{"compound": "BSi₂P", "space_group": "I-42d, no. 122", "system": "at 6 GPa", "method": "HSE06", "theoretical band gap Eg [eV]": 0.85}
{"compound": "MgHgZnTe3", "space_group": "Cm", "method": "HISS", "theoretical band gap Eg [eV]": 2.01}
{"compound": "InGaS2Se", "space_group": "Cm", "system": "+0.75% biaxial strain in the (001) plane", "method": "HLE17", "theoretical band gap Eg [eV]": 0.93}
{"compound": "cadmium cyanamide", "space_group": "C2/m, no. 12", "method": "GW (G0W0@PBEsol)", "theoretical band gap Eg [eV]": 3.61}